DFT results

Formula & Symmetry & System & Method & γ_surf [J/m^2] \\
\hline
PaVO₅ & Pbcm & (011)-oriented surface & r²SCAN & 0.74 \\